Computed values

InN (space group P6_3mc) doped with 4.5×10²⁰ cm⁻³ of S replacing 1.39% of the N atoms, periodic arrangement of neutral dopant atoms, cell size and shape as in the undoped r2SCAN bulk; r2SCAN (remark: not checked against measurements); SOC correction to EF − EC in a rigid-band model of the pristine host at equal electron density -0.003 eV
adsorbed Si atom on C49 ZrSi₂(130) with Si termination, unreconstructed, termination with the lowest surface energy; PBEsol + transition-state theory with r2SCAN vibrations (remark: the same calculation in r2SCAN missed its lab check on pure metals' adatoms; a lower path may exist; this ideal face wouldn't be stable in equilibrium); log10 of the defect diffusion coefficient along [001] in cm²/s at 300 °C -8.0
Ta(CH₃)(NH)Cl₂* → Ta(CH₃)Cl₂* + NH* on TaN(101̄1) (ε phase, N-term.); harmonic transition-state theory on optB88-vdW//rev-vdW-DF2 (remark: the same calculation in rev-vdW-DF2 missed its lab check on barriers; the saddle has no imaginary mode on a rigid slab; the barrier may be far too high, as the path may not begin at the reactant's lowest pose); log10 of the forward rate coefficient in s⁻¹ at 200 °C 3.8; log10 of the forward rate coefficient in s⁻¹ at 300 °C 5.2; log10 of the forward rate coefficient in s⁻¹ at 400 °C 6.2; log10 of the reverse rate constant in s⁻¹ at 300 °C, per site at unit coverages 4.9
BeO with 41.7% cation-site Mg doping in the layered-hexagonal (h-BN-type) phase, layers held planar, relaxed lattice parameters and positions (zero stress), one Be₂₈Mg₂₀O₄₈ SQS, no configurational averaging; r2SCAN+rVV10; effective coordination number of Be 3.2; mean bond length around Be 1.624 angstrom; effective coordination number of Mg 4.5; mean bond length around Mg 1.979 angstrom; effective coordination number of O 2.6; mean bond length around O 1.673 angstrom
a-In-Ga-O (cation ratio In:Ga = 1:2), O atom (bonded to 2 In and 2 Ga; to 2 In and 1 Ga without the defect; 2.43 Å from the defect) at an O vacancy holding one H (charge +1; as H on metal; the missing O was bonded to 1 In and 3 Ga; nearest metals Ga at 1.9 Å, Ga at 1.9 Å, Ga at 2.4 Å, In at 2.7 Å and Ga at 3.2 Å); r2SCAN (remark: such values missed their lab check; a learned potential made the glass; the sign means little, as η is near 1); ¹⁷O NMR quadrupolar coupling parameter C_Q 2.60 MHz; asymmetry parameter of the nuclear quadrupole interaction 1
amorphous indium gallium zinc oxide with an atomic ratio of In:Ga:Zn = 1:4:1, Ga atom (bonded to 4 O; 3.54 Å from the defect) at an O vacancy with one H 2.6 Å away (charge -1; as H on metal; the missing O was bonded to 1 In and 2 Ga; the metals nearest to the vacant site are Ga at 1.4 Å, In at 1.9 Å, Ga at 2.1 Å, Zn at 3.1 Å and Ga at 3.4 Å); LAK on r2SCAN geometries (remark: such values missed their lab check; a learned potential made the glass; metals trap two of the electrons, and in HSE06 such forms are almost never as stable as charge +1); ⁷¹Ga C_Q -18.4 MHz
a-Ga-Zn-O (cation ratio Ga:Zn = 5:1), H atom (of a hydroxyl; nearest O at 1.005 and 1.56 Å; its O has Ga at 1.91 Å (which has 4 O), Zn at 1.98 Å (4 O), Zn at 2.24 Å (5 O)) at an O vacancy holding two H (charge +2; as one H on metal and a hydroxyl; the missing O was bonded to 3 Ga; nearest metals Ga at 1.8 Å, Ga at 1.8 Å, Ga at 2.5 Å, Ga at 3.3 Å and Ga at 3.4 Å); HSE06 on r2SCAN geometries (remark: such values missed their lab check, which had only other elements; a learned potential made the glass); ²H quadrupole coupling constant C_Q 0.176 MHz; asymmetry parameter of the nuclear quadrupole interaction 0.03
shorted metal/Zn₀.₆₇Mg₀.₃₃O/metal structure ((0001)-oriented wurtzite film, Hf(0001) electrodes), hcp hafnium contacts strained to fit a film 8 cation layers thick, ordered alloy with the less common cation in zigzag chains, single polarization domain; HSE06 band edges on the r2SCAN+rVV10 line-up (remark: this method missed its lab check; an interface reacted; a band edge is near the Fermi level in r2SCAN+rVV10, so carriers may spill into the film); electron barrier height for polarization directed away from the interface -0.08 eV; Φn (P pointing toward the interface) 0.14 eV; EF − EV at the interface that the polarisation points away from 3.53 eV; hole Schottky barrier height with polarization pointing toward the interface 3.31 eV
alpha-Al2O3 [R-3c], Hf on Al's site next to Zn on Al's site, charge -1, spin 1/2, about C1 symmetry, nucleus: Al with 6 O at 1.85 to 2.00 Å, 3.52 Å from the atom with the most spin; r2SCAN on HSE06 geometries; ²⁷Al nuclear quadrupole coupling constant (NQCC) -5.06 MHz; integrated spin magnetization in the atom's Voronoi volume 0.005 electrons
O-covered Nb(110) at a coverage of 3.3 O atoms/nm², starting from the clean surface, reaction H2O(g) → O(surface) + H2(g), simulation cell with a 0.92 nm² cross-section parallel to the surface; r2SCAN+rVV10 (remark: this method missed its lab check); mean ΔE_rxn from zero up to this coverage -2.78 eV
aqueous-solution reaction SiF₃(Si(GeH₃)₂(SiH₃)) + H₂O₂ ⇌ SiF₃(OSi(GeH₃)₂(SiH₃)) + H₂O, read left to right, 1 M undissociated species in pure water, implicit solvent only; PBE0-D3(BJ)/SMD//B3LYP-D4 (remark: checked against only a few measurements); free energy of reaction ΔGr (T = 25 °C) -476.7 kJ/mol
otherwise uncovered (112̄0) surface of InN, reaction H* + H* → H2(g) (recombinative desorption) at two bonded surface atoms (In-H and N-H), cell cross-section 1.40 nm² parallel to the surface; r2SCAN+rVV10; Bader atomic charge Q(N) of the reacting atom in the transition-state structure -1.45 e; Bader atomic charge Q(In) of the reacting atom in the transition-state structure 1.50 e
tetragonal PTO [P4mm], nitrogen substituting for oxygen (NO), Wyckoff 2c, CN = 2 (Ti), d_avg = 1.97 Å; HSE06 (remark: a further charge may be stable; not checked against measurements); highest stable charge q 5 e
ZrAl [Cmcm], interstitial C next to a vacancy of Zr; LAK + defect scattering theory (remark: not checked against measurements; only metastable, as the same atoms are lower as a pair); isotropic average of the dilute-limit defect resistivity per at.% 51.5 μΩ cm per at.%
reaction Ni(CH2CHCH2)(Cp)* → Ni(CH2CCH2)(Cp)* + H* on Si-terminated NiSi2(111) precovered with 15.6 Ni per nm², 1.15 nm² of surface per periodic cell; r2SCAN+rVV10//rev-vdW-DF2 (remark: the same calculation in rev-vdW-DF2 missed its lab check on clean surfaces' barriers); barrier height from the adsorbed reactant to the transition state 1.14 eV; Ea,app (from the gas-phase reactant) -1.68 eV
Al(CH3)2 adsorbed on Al-terminated RuAl(100) precovered with 13.0 F per nm², 1.07 nm² cell; optB88-vdW//rev-vdW-DF2 (remark: the same calculation in rev-vdW-DF2 missed its lab check on clean surfaces; the surface itself rearranges); formation energy referenced to solid Al and gas-phase CH₄ and H₂ -1.33 eV
otherwise H-covered Si(001)-2×1, reaction GeCl3* + H* → GeCl2* + HCl(g) (elimination from an adsorbed fragment; the group's Cl leaves with the other site's H) at neighbouring atoms of two dimers in one row (Ge-GeCl3 and Ge-H), 2.36 nm² cell; transition-state theory on HSE06-D3(BJ)//r2SCAN+rVV10 (remark: not checked against measurements; the products lie above the transition state); log10 of the barrier-crossing rate constant (k in s⁻¹) at 400 °C -2.3; log10 of the barrier-crossing rate constant (k in s⁻¹) at 600 °C 1.5; log10 of the barrier-crossing rate constant (k in s⁻¹) at 800 °C 3.9; log10 of the barrier-crossing rate constant (k in s⁻¹) at 1000 °C 5.6
a free-standing (001) film of 6 cation layers cut from polar orthorhombic (Pca21) Hf0.5Zr0.5O2, polar axis c, Hf and Zr in alternate planes, 1×2 cell, with 2 × (OH⁻ added on the positive face and H⁺ added on the negative face), doped with 1 Y for Hf and 1 interstitial H per 53 Å² cell, dopants in the outermost cation layer at the polarization's negative face; LDA on r2SCAN+rVV10 geometries (remark: the same calculation in r2SCAN+rVV10 missed its lab check); energy change on moving Y from the middle of the film to this layer (negative if favorable) -1.495 eV per Y
O vacancy near the monoclinic-ZrO₂(001)/amorphous-SiO₂ interface, 3.5 Å into the amorphous SiO2 from interface 2, at a site bonded to 2 Si, Fermi level at the VBM of monoclinic ZrO2, against O2 molecules; r2SCAN (remark: one site in one model; a nearby site is lower; a lower state of another sort isn't counted; includes a wider rearrangement of the stack; not checked against measurements); defect formation energy in charge state +2 2.28 eV
monoclinic zirconium dioxide, germanium–nitrogen complex (GeZr–NO), q = +4, 3-coordinate O site, point group C1; r2SCAN; minimum N-O bond distance at the defect site 1.293 angstrom; total magnetic moment (spin contribution) 1 μB
gaseous NH2OH, name: hydroxylamine; binary-encounter-Bethe (BEB) theory on G0W0 levels//ωB97X-D3(BJ) (remark: not checked against measurements); k_ion (Maxwellian electrons, kBT = 2 eV) 7.8e-17 m³/s; k_ion (Maxwellian electrons, kBT = 3 eV) 7.1e-16 m³/s; k_ion (Maxwellian electrons, kBT = 5 eV) 5e-15 m³/s; k_ion (Maxwellian electrons, kBT = 10 eV) 2.9e-14 m³/s
hexagonal silicon carbide [P6₃mc], N_i at the 90° C-core Shockley partial in the basal plane, 4H polytype, Burgers vector 1/3⟨1-100⟩, line along ⟨11-20⟩, glide plane (0001), core structure: glide set, with the double-period reconstruction, one defect per 12.3 Å of line; HSE06 on r2SCAN geometries (remark: the same calculation in r2SCAN missed its lab check in Si); dislocation binding energy of the defect with charge 0, positive if attractive 4.20 eV; dislocation binding energy of the defect with charge +1, positive if attractive 4.63 eV; dislocation binding energy of the defect with charge -1, positive if attractive 3.77 eV
β-Si₃N₄(0001) surface terminated with 6.0 NH₂ and 6.0 NH per nm², band of the twist of CH2 bonded to C and N (mixed with the rock of CH3 bonded to C; the lower in wavenumber of 2 such; one mode per cell) at the reacting site before the step N-Hf(NH2)(NEtMe)2* + NH3 → N-Hf(NH2)2(NEtMe)* + HNEtMe (earlier: Hf(NEtMe)4 binds at N-H and loses NEtMe as HNEtMe, then NH3 replaces the grafted group's NEtMe with NH2, releasing HNEtMe), cell covering 1.5 square nanometres; r2SCAN+rVV10 (remark: not checked against measurements); absolute IR intensity A per cell (E-field perpendicular to the surface) 0.0 km/mol
the reaction Ru(CH2CHCHCH2)(PhEt)* → Ru(CH2CHCHCH2)* + PhEt* on Ru(0001) precovered with 10.1 H per nm², 1.59 nm² cell, PhEt: ethylbenzene; optB88-vdW//rev-vdW-DF2 (remark: the same calculation in rev-vdW-DF2 missed its lab check on clean surfaces' barriers; an adsorbate's ring lies on the surface, and has nearly left its metal; the search may have missed a lower arrangement of the layer); barrier height from the adsorbed reactant to the transition state 0.14 eV
outward H migration at the mixed Mo/Si termination of tetragonal MoSi₂(110), H adlayer at 9.3 atoms nm⁻², 5 per cell, its weakest-bound atom from the most stable site 2.15–4.3 Å deep to the most stable site no deeper than 2.15 Å, other adatoms left on the surface, no tunneling; r2SCAN+rVV10 + harmonic transition-state theory on rescaled rev-vdW-DF2 geometries and vibrations (remark: not checked against measurements); log10 k (k in s⁻¹) at 200 °C 8.2; log10 k (k in s⁻¹) at 300 °C 9.1; log10 k (k in s⁻¹) at 400 °C 9.7
amorphous indium gallium zinc oxide with an atomic ratio of In:Ga:Zn = 2:3:1, O atom (bonded to 2 In and 1 Ga; 1.74 Å from the defect) at interstitial H (charge -1; as a hydroxyl; nearest metals In at 2.6 Å, Ga at 2.6 Å, In at 2.7 Å, Ga at 2.8 Å and In at 2.8 Å); r2SCAN (remark: such values missed their lab check; a learned potential made the glass; metals trap two of the electrons, and in HSE06 such forms are almost never as stable as charge +1; includes a lasting rearrangement of the glass); ¹⁷O NMR quadrupolar coupling parameter C_Q 3.65 MHz; asymmetry parameter of the nuclear quadrupole interaction 0.68
adsorbed RhH(PF₃)₄ on Rh(111) with preadsorbed O at 7.6 atoms/nm², 1.57 nm² of surface per periodic cell; RPBE//rev-vdW-DF2 (remark: the same calculation in rev-vdW-DF2 missed its lab check on clean surfaces; an adsorbed state may be short-lived; it may split as it lands; the layer has a lower arrangement that the search missed; the search may have missed a lower arrangement of the layer; it binds differently on the clean surface); ΔΔE_ads vs. clean surface (positive = weaker binding) -1.09 eV
hydroxylated β-Ga2O3(010), with 5.8 terminal OH and 5.8 bridging OH per nm², C atom (in C4H10AlO; bonded to 3 H and Al) of the adsorbed product of the step O-H* + AlMe2(OiPr) → O-AlMe(OiPr)* + CH4, coverage 0.73 per nm²; PBEsol ΔSCF on r2SCAN+rVV10 geometries (remark: its lab check passed, but had no case like this; the product may have lower forms); C 1s BE (vs. E_vac of the adsorbate-free surface, one-point calibration to experiment) 288.41 eV
cubic aluminum arsenide, germanium substituting for arsenic (GeAs), q = +1, S = 2/2, without phonon–carrier scattering, n_def = 1×10²⁰ cm⁻³; r2SCAN + T-matrix and Boltzmann transport (remark: this method missed its lab check on dopants that give free carriers; the defect's scattering is probably a little low; leaves out scattering by the defect's spin or reorientation; rough, as its electronic state depends on the k-points; sensitive to a small gap between the defect's levels); κL (300 K, defect IFC perturbation only) 34.0 W m⁻¹ K⁻¹
orthorhombic hafnia [Pca2₁], aluminum–scandium complex (AlHf–ScHf), charge -1, spin 1/2, about C1 symmetry, nucleus: O with 1 Al at 1.91 Å, 1 Hf at 2.29 Å and 1 Sc at 2.57 Å, with the most spin; HSE06 (remark: this charge is never the stable one; the electron may be partly the host's own); ¹⁷O HFC principal value Aii (lowest in magnitude) 68.3 MHz; principal component of A(¹⁷O) with the second-largest magnitude 68.5 MHz; ¹⁷O HFC principal value Aii (greatest in magnitude) -283 MHz; core-polarization contribution to the ¹⁷O isotropic hyperfine coupling constant 100 MHz
an N vacancy with added H near the interface of h-BN on monolayer MoS2, 1.8 Å into the h-BN from interface 1; HSE06+D3(BJ) (remark: one site in one model; its depth differs with its charge); spin-only total magnetic moment of the supercell, charge state +1 1 μB; shortest bond length of the H atom, to B, charge state +1 1.224 angstrom; intrinsic atomic orbital charge, H atom, q = +1 0.03 e; largest atomic Hirshfeld spin population, on B, charge state +1 0.27 μB
amorphous In-Ga oxide (In:Ga = 2:1), In atom (bonded to 6 O; 3.91 Å from the defect) at interstitial H (charge +1; as a hydroxyl; nearest metals In at 2.5 Å, In at 2.6 Å, Ga at 2.6 Å, In at 3.0 Å and In at 3.3 Å); LAK on r2SCAN geometries (remark: such values missed their lab check, which had only other elements; a learned potential made the glass); ¹¹⁵In NMR quadrupolar coupling parameter C_Q 385 MHz